First-principles data

formula; space group; case; functional; remark; result
Cd₂CoC₁₀N₄O₈H₁₄Cl₄; P-1; -; BEEF-vdW; -; total magnetic moment per atom 0.07 μB per atom
SrMg₅Te₆; C2/m; -; PET-MAD-S 1.6 (machine-learned potential); without LO-TO splitting; top zone-centre optical mode 268 cm⁻¹
Hf2Ni4ZnGa; P-3m1; -1.6% uniaxial strain along [1-100]; r2SCAN; -; ⟨ε⊥⟩ 0.563 %
ReCl₆; P-31m; (0001) in-plane biaxial strain of -2%; r²SCAN+rVV10; -; "N(E) within ~0.2 eV of EF 0.467 states/eV per atom; spin polarization near the Fermi level 99.50 %; largest on-site spin moment 0.936 Bohr magnetons; E_strain 3.841 meV atom⁻¹; average in-plane stress (tensile positive) -1.147 GPa"
Zr₆FeNi; I4/mmm; -; PBEsol; -; total magnetic moment per atom 0.05 μB per atom
2H-SrNiO₃; -; external pressure of 9 GPa; PBEsol+DMFT; -; "long-time d-shell moment in the paramagnet (maximum over sites) 0.000 Bohr magnetons; maximum instantaneous local moment of a d shell 1.173 Bohr magnetons"
Bi₂RuTiO₆; R-3m; -; r2SCAN; -; volume 12.8 Å³/atom
alpha-NbO₂; I4₁/a; external pressure of 6 GPa; CAM-B3LYP; -; calculated direct gap Eg,dir 4.535 eV